DFT results

When anti-Ruddlesden–Popper Bi2Ca4O (uniaxial strain ε = -3% along [001]) is calculated with MACE-MPA-0+D3(BJ) (machine-learned potential), the E(ε) − E(0) is 4.910 meV/atom and the applied uniaxial stress (σ > 0 for tension) is -2.027 GPa.
When FeP2S6V (space group C2) (ε_biax = -1% in the (001) plane) is calculated with LDA (remark: doubtful: it includes the strain energy of another functional's geometry), the E(ε) − E(0) is -10.31 meV/atom.
When C6Hf5Nb (space group C2/m) (ε_biax = -2% in the (001) plane) is calculated with r2SCAN (remark: doubtful), the E(ε) − E(0) is 19.19 meV/atom.
We ran SevenNet-l3i5 (machine-learned potential) on CCrNNb (space group P3m1) (+3% (11-20) biaxial strain, out-of-plane dimension fixed) and found that its E(ε) − E(0) is 22.54 meV/atom and its mean in-plane stress σ_∥ (positive = tensile) is 9.248 GPa.
We ran SevenNet-l3i5 (machine-learned potential) on Se4VZr (space group Pc) (+1.6% (001) biaxial strain, out-of-plane dimension fixed) (remark: doubtful: it relaxed to a cell whose proportions differ from the given one's by over 8%) and found that its E(ε) − E(0) is 4.623 meV/atom and its mean in-plane stress σ_∥ (positive = tensile) is 2.063 GPa.
When GeO6Si2 (space group C2) (ε_biax = -3% in the (001) plane) is calculated with CHGNet 0.3.0 (machine-learned potential), the E(ε) − E(0) is 4.884 meV/atom and the mean in-plane stress σ_∥ (positive = tensile) is -1.866 GPa.
We ran PBE+D3 on Ba2HgZnO4 (space group P4/mmm) (+2% biaxial strain in the (001) plane) and found that its E(ε) − E(0) is 7.383 meV/atom and its mean in-plane stress σ_∥ (positive = tensile) is 3.001 GPa.
When As4OsRu (space group P2/m) (uniaxial strain ε = +1.5% along [001]) is calculated with PBE, the E(ε) − E(0) is 4.059 meV/atom and the applied uniaxial stress (σ > 0 for tension) is 5.084 GPa.